Computed values

Ta2Fe4O9 (space group P-1, triclinic), neutral O vacancy, in the oxygen-rich limit | DFT (r2SCAN) | formation energy 5.20 eV